First-principles data

Compound  Space group  Case  Method  me* [m_e]  experimental value
cubic Na3SbSe4  I-43m  -  r2SCAN+rVV10  0.59  -
γ-Si3N4  Fd-3m  -  r2SCAN meta-GGA  0.40  Si3N4 (amorphous): electron mass 0.5 m_e (film, approximate value)
Cl1 In3 P2 S1  Pmn2_1  -  r2SCAN+rVV10  0.19  -
Zn2Ge2AsP3  Fmm2  -  r2SCAN+D4  0.17  -
RhTe6Cl3  R-3c  -  r2SCAN+D4  1.11  -
MoTeSe  P63mc  -  r2SCAN meta-GGA  0.58  -
cubic perovskite KMnCl3  -  -  r2SCAN+U+rVV10  0.94  -
In3 P1 S2  P3m1  -  r2SCAN+rVV10  0.14  -
Cu2 Hg1 Lu2 Se5  R3m  -  r2SCAN meta-GGA  0.18  -
Ca4 Ge1 S5  P2_1/m  -  r2SCAN+rVV10  0.43  -
Ba3 Pb5 S8  R3m  -  r2SCAN meta-GGA  0.41  -
B1 Ga1 Li2 O4  I-4  -  r2SCAN meta-GGA  0.56  -
Ge1 O6 Sb1 Y1  P312  -  r2SCAN meta-GGA  0.44  -
As4 Mn2 Si1 Th1  I-42m  -  r2SCAN meta-GGA  0.41  -
O4 Pb3  P4_2/mbc  -  r2SCAN meta-GGA  0.42  -
I1 In1 Se1  Pnnm  -  r2SCAN meta-GGA  0.22  -
Cd2 Sb2 Sr1  P-3m1  -  r2SCAN meta-GGA  0.14  -
BaLaCrS4  I4mm  -  r2SCAN+rVV10  0.52  -
BeGeN2  I-42d  -  r2SCAN meta-GGA  0.38  -
Br1 O1 Tl1  C2/m  -  r2SCAN+rVV10  0.19  -
Cs1 Mn1 Sb1  P4/nmm  -  r2SCAN+rVV10  0.49  -
ZrCl2  P63/mmc  carriers: electrons  HSE06 with spin-orbit coupling where it matters  0.67  -
monoclinic Sr2CdWO6  -  -  r2SCAN meta-GGA  2.15  -
Ba1 Ga1 O1 Sb1  Pmc2_1  -  r2SCAN meta-GGA  0.34  -